DFT results

DFT (LDA) gives CsTiBr₃ [#194] (remark: doubtful: it includes the strain energy of another functional's geometry) an enthalpy of formation of -1.71 eV/atom.
HSE06@PBE predicts that a (10-10) slab of B4 magnesium monosulfide (10.5 Å thin film) has a calculated smallest direct gap of 4.297 eV.
DFT-PBE gives the (100) surface of MgZn4S5 [I-4] (17.1 Å film) an E_vac − E_CBM of 4.34 eV.
DFT-HSE06 gives AlN (aluminium nitride) a calculated maximum gap around the Fermi energy of 5.635 eV and a calculated energy separation between the highest filled and lowest empty states of 5.635 eV. Experimentally, it has a band gap of 6.2 eV (wurtzite, 298 K).
DFT-PBEsol predicts that a (001) slab of rutile cobaltous fluoride (6.4 Å thin film) has an E_vac − EF of 4.90 eV.
DFT-PBEsol predicts that a sheet of ordered Sn₀.₅Ge₀.₅Se [#26] (2 ML) (remark: doubtful) has an ionization energy of 4.78 eV.
MACE-MPA-0 (machine-learned potential) predicts that Hg₃Mg₃Se₄S₂ [#8] has a V/N of 27.8 Å^3/atom.
DFT (LDA) gives a sheet of FeNiI₄ [#11] (1 layer thick) a net magnetization of 1.00 μB/atom.
DFT-PBE gives CsH₂AsO₄ (caesium dihydrogen arsenate) [#11] an a-axis lattice constant of 5.191 angstrom, a b lattice parameter of 6.642 angstrom, a lattice parameter c of 8.174 angstrom, a crystallographic density Dx of 3.381 g/cm3, a mean nearest-neighbour distance of 1.514 angstrom and an angle between the a and c axes of the conventional cell of 107.4 °. Experimentally, CsH2AsO4 (I-42d) has a density of 3.53 g/cm³ (single crystal).
PET-OMat-S+D3(BJ) (machine-learned potential) gives a (11-20) slab of Ga₃SbAs₂ [#156] (4.2 Å thin film) an E_surf of 0.61 J/m^2.
DFT-r2SCAN gives a (0001) slab of MnCu₂ [#164] (6.2 Å thin film) (remark: doubtful: it includes the strain energy of another functional's geometry) an E_surf of 1.83 J/m^2.
DFT-PBE gives a (11-20) slab of alpha-lithium metagallate (5.8 Å thin film) (remark: doubtful: it includes the strain energy of another functional's geometry) an E_surf of 1.46 J/m^2.
DFT-PBE gives a (010) slab of ordered K₀.₅Li₀.₅AuS [#38] (14.7 Å thin film) (remark: doubtful: the cells may differ in a second way, such as a distortion that only some of them made, so their differences needn't come from the stated change) a mean nearest-neighbour distance of 2.479 angstrom, a separation of the film's two opposite outermost atomic planes of 13.87 angstrom and a shortest interatomic distance of 2.306 angstrom.
PBE+D3(BJ) predicts that Sb substituting for Se (next to 3 In) in InGaSe2 [R3m] (12.5% Sb) has an a-axis lattice constant of 3.915 angstrom, a lattice parameter c of 24.37 angstrom, a mean dopant-site bond length (CN = 3) of 2.803 angstrom and a ΔV/V (per-atom volumes) of 1.223 %.
DFT (LDA) predicts that a manganese dopant on a titanium site in δ-titanium(II) hydride (sublattice concentration 1/8) has an average DOS within approximately ±0.4 eV of the Fermi level of 0.431 states/eV per atom, an electron spin polarization in an energy window around EF of -17.55 %, a net spin magnetization integrated over the cell of 2.46 μ_B and a maximum spin magnetic moment on a single atom of 2.539 μ_B.
DFT (LDA) predicts that a (100) slab of rutile-type silicon(IV) oxide (18.9 Å thin film) has an ionization energy of 8.80 eV. As measured, SiO2 (amorphous) has an ionisation energy of 9.4 eV.
r²SCAN+D3(BJ) gives a sheet of WS₃ (tungsten(VI) sulfide) [#130] (1 layer thick) an E_vac − E_CBM of 4.67 eV.
PET-OMAD-S (machine-learned potential) predicts that a (001) slab of AuInSn [#12] (17.4 Å thin film) has an E_surf of 0.33 J/m^2.
DFT-PBEsol gives a (10-10) slab of HfZr₂N₃ [#164] (5.6 Å thin film) a mean nearest-neighbour distance of 2.072 angstrom, a separation of the film's two opposite outermost atomic planes of 4.231 angstrom and a shortest interatomic distance of 2.024 angstrom.
rSCAN predicts that a (100) slab of BSbO₄ [#82] (12.0 Å thin film) (remark: doubtful: it includes the strain energy of another functional's geometry) has an E_surf of 1.26 J/m^2.
DFT-r2SCAN gives a (110) slab of ordered TiGa₀.₅Al₀.₅ [#47] (9.3 Å thin film) an E_surf of 1.80 J/m^2.
DFT (LDA) predicts that a (100) slab of InAl₂AsSb₂ [#119] (4.3 Å thin film) has a mean nearest-neighbour distance of 2.539 angstrom, a separation of the film's two opposite outermost atomic planes of 3.194 angstrom and a shortest interatomic distance of 2.374 angstrom.
r²SCAN+rVV10+SOC gives VMo₃S₈ [#6] an average DOS within approximately ±0.4 eV of the Fermi level of 0.407 states/eV per atom.
vdW-DF-C09 gives a neutral interstitial hydrogen atom in Mo₆SnS₈ [#148] (30-atom cell, μi = μi(pure element)) (remark: doubtful: it includes the strain energy of another functional's geometry) a defect formation energy of 0.33 eV.
AM05 gives a (111) slab of alpha-elemental chromium (4.9 Å thin film) an E_vac − EF of 3.73 eV. Experimentally, Cr (α, bcc, Im-3m) has a work function of 4.5 eV.
PET-OMat-S (machine-learned potential) gives LiZrSiP [#129] a V/N of 15.8 Å^3/atom.
DFT-r2SCAN predicts that the (010) surface of GeSiC [C2/m] (3.4 Å film) (remark: doubtful: it includes the strain energy of another functional's geometry) has an E_surf of 1.08 J/m^2.
DFT-PBE gives the (001) surface of orthorhombic PtSi [Pnma] (5.9 Å film) an E_vac − EF of 4.68 eV. When PtSi (Pnma) is measured, the work function is 4.97 eV.
DFT-r2SCAN gives a (100) slab of TiAl3-type VPt₃ (3.8 Å thin film) (remark: doubtful: it includes the strain energy of another functional's geometry) an E_surf of 2.29 J/m^2.
DFT-PBEsol predicts that a neutral vacancy on the aluminum sublattice (next to 3 Al and 8 Cu) in η2-AlCu (30-atom supercell) has an average DOS within approximately ±0.4 eV of the Fermi level of 0.242 states/eV per atom.
DFT (LDA) gives a copper dopant on a magnesium site (site 2 of 2) in ordered Cd₀.₂₅Mg₀.₇₅O [#115] (sublattice concentration 1/12) (remark: doubtful: the run may have ended in a false, metastable or unconverged electronic or spin state) a net spin magnetization integrated over the cell of 0.000 μ_B and a maximum spin magnetic moment on a single atom of 0.000 μ_B.
DFT-PBE gives the (11-20) surface of TiSiC2 [R3m] (6.3 Å film) (remark: doubtful: it includes the strain energy of another functional's geometry) an E_surf of 2.04 J/m^2.